First-principles data

clean a-Al₂O₃, reaction AlCl3(CO)* + CO(g) → AlCl3(CO)2* at a top Al atom (originally bonded to 3 O), periodic surface cell, 1.11 nm² in area by ωB97M-V//r²SCAN+rVV10 (remark: not checked against measurements; a state may be metastable; one patch of a glass that a learned potential made) => reaction energy of the ligand's uptake 0.08 eV
m-HfO₂(1̄11), clean surface, reaction Hf* + CF3COOH(g) → Hf(CF3COO)* + H* (on O) at a top Hf atom (originally bonded to 6 O), periodic surface cell, 1.31 nm² in area by HSE06-D3(BJ)//r²SCAN+rVV10 (remark: not checked against measurements) => reaction energy of the ligand's uptake -2.98 eV
amorphous AlF3, reaction Al(NMe2)2* + F* + HNMe2(g) → Al(NMe2)3* + HF(g) at a top Al atom (originally bonded to 5 F), 1.39 nm² cell by RPBE//r²SCAN+rVV10 (remark: not checked against measurements; one site of one small amorphous model) => reaction energy of the ligand's uptake 1.38 eV